Calculated properties

Task: estimate the PBEsol result for AlMnCa2O5 (Ima2, no. 46).
Answer: current-weighted MFP at 300 K 3.1 nm and spin polarisation of the current towards the majority spin 100 %